Formula & System & Method & Remark & Result \\
\hline
pair of neutral V and Cs atoms in vacuum & lowest-energy state found, zero impact parameter, as a function of c.m. collision energy & scalar-relativistic CCSD(T) & not checked against measurements; less sure, as one determinant describes the pair poorly & distance of closest approach (at 1 eV) 2.314 Å; distance of closest approach (at 3 eV) 2.040 Å; distance of closest approach (at 10 eV) 1.738 Å; distance of closest approach (at 30 eV) 1.455 Å \\
an isolated pair of neutral Br and Mo atoms & lowest electronic state found, head-on collision, by centre-of-mass energy & scalar-relativistic LDA & not checked against measurements & distance of closest approach (at 1000 eV) 0.631 Å; distance of closest approach (at 3000 eV) 0.4555 Å \\
pair of neutral Sr and Sb atoms in vacuum & lowest-energy state found, zero impact parameter, as a function of c.m. collision energy & scalar-relativistic PBE0 & not checked against measurements & distance of closest approach (at 1000 eV) 0.696 Å; distance of closest approach (at 3000 eV) 0.4888 Å \\
pair of neutral Mo and Os atoms in vacuum & lowest-energy state found, zero impact parameter, as a function of c.m. collision energy & scalar-relativistic CCSD(T) & not checked against measurements; less sure, as one determinant describes the pair poorly & distance of closest approach (at 300 eV) 0.945 Å \\
pair of neutral V and As atoms in vacuum & lowest-energy state found, zero impact parameter, as a function of c.m. collision energy & scalar-relativistic CCSD(T) & not checked against measurements & distance of closest approach (at 1000 eV) 0.537 Å; distance of closest approach (at 3000 eV) 0.3778 Å \\
pair of neutral Hg and Tl atoms in vacuum & lowest-energy state found, zero impact parameter, as a function of c.m. collision energy & scalar-relativistic LDA & not checked against measurements & distance of closest approach (at 300 eV) 1.067 Å; distance of closest approach (at 1000 eV) 0.808 Å; distance of closest approach (at 3000 eV) 0.605 Å \\
pair of neutral N and Mn atoms in vacuum & lowest-energy state found, zero impact parameter, as a function of c.m. collision energy & scalar-relativistic r2SCAN & not checked against measurements & distance of closest approach (at 1 eV) 1.233 Å; distance of closest approach (at 3 eV) 1.175 Å; distance of closest approach (at 10 eV) 1.057 Å; distance of closest approach (at 30 eV) 0.899 Å; distance of closest approach (at 100 eV) 0.708 Å; distance of closest approach (at 300 eV) 0.538 Å \\
pair of neutral O and Mg atoms in vacuum & lowest-energy state found, zero impact parameter, as a function of c.m. collision energy & scalar-relativistic PBE0 & not checked against measurements & distance of closest approach (at 1000 eV) 0.3027 Å; distance of closest approach (at 3000 eV) 0.1723 Å \\
pair of neutral S and Ba atoms in vacuum & lowest-energy state found, zero impact parameter, as a function of c.m. collision energy & scalar-relativistic ωB97M-V & not checked against measurements & distance of closest approach (at 1000 eV) 0.584 Å; distance of closest approach (at 3000 eV) 0.3943 Å \\
an isolated pair of neutral Fe and Pd atoms & lowest electronic state found, head-on collision, by centre-of-mass energy & scalar-relativistic ωB97M-V & not checked against measurements & distance of closest approach (at 1000 eV) 0.603 Å; distance of closest approach (at 3000 eV) 0.4268 Å \\
pair of neutral F and Co atoms in vacuum & lowest-energy state found, zero impact parameter, as a function of c.m. collision energy & scalar-relativistic ωB97M-V & not checked against measurements & distance of closest approach (at 1000 eV) 0.3935 Å; distance of closest approach (at 3000 eV) 0.2487 Å \\
pair of neutral Be and Ir atoms in vacuum & lowest-energy state found, zero impact parameter, as a function of c.m. collision energy & scalar-relativistic CCSD(T) & not checked against measurements & distance of closest approach (at 300 eV) 0.583 Å; distance of closest approach (at 1000 eV) 0.3911 Å; distance of closest approach (at 3000 eV) 0.2505 Å \\
pair of neutral Rh and Te atoms in vacuum & lowest-energy state found, zero impact parameter, as a function of c.m. collision energy & scalar-relativistic PBE0 & not checked against measurements & distance of closest approach (at 1000 eV) 0.715 Å; distance of closest approach (at 3000 eV) 0.516 Å \\
pair of neutral Ar and Ge atoms in vacuum & lowest-energy state found, zero impact parameter, as a function of c.m. collision energy & scalar-relativistic r2SCAN & not checked against measurements & distance of closest approach (at 1000 eV) 0.518 Å; distance of closest approach (at 3000 eV) 0.3449 Å \\
pair of neutral Be and Rh atoms in vacuum & lowest-energy state found, zero impact parameter, as a function of c.m. collision energy & scalar-relativistic MP2 & not checked against measurements & distance of closest approach (at 1 eV) 1.397 Å; distance of closest approach (at 3 eV) 1.327 Å; distance of closest approach (at 10 eV) 1.169 Å; distance of closest approach (at 30 eV) 0.976 Å; distance of closest approach (at 100 eV) 0.751 Å; distance of closest approach (at 300 eV) 0.543 Å \\
pair of neutral F and Ga atoms in vacuum & lowest-energy state found, zero impact parameter, as a function of c.m. collision energy & scalar-relativistic MP2 & not checked against measurements & distance of closest approach (at 1000 eV) 0.4079 Å; distance of closest approach (at 3000 eV) 0.2652 Å \\